compound	space group	case	method	lowest zone-centre optic mode frequency (negative when imaginary) [cm-1]
antiperovskite Sc3InN	-	uniaxial strain ∥ [111]: -3%, transverse dimensions constant	r²SCAN	156.3
rhombohedral ordered GaSe0.5S0.5	R3m	uniaxial [1-100] strain of -0.5%	SevenNet-l3i5+D3(BJ) (machine-learned potential)	14.23